Computed values

Within LDA on r2SCAN+rVV10 geometries, a shorted FeCAP made of (001)-oriented Pca21 Hf0.5Zr0.5O2 and W(110) electrodes (8 cation planes thick, ordered alloy, bcc W strained to fit the film, abrupt single-domain model, polarization counted from cubic fluorite, with Nb in place of all the outermost cations and 1/2 O added for each outermost cation at its top interface) (remark: not checked against measurements) is found to have an up-minus-down polarization difference in n-type SBH, averaged over both electrodes of -0.25 eV and an energy difference between polarization states (up minus down) of -0.64 J/m2.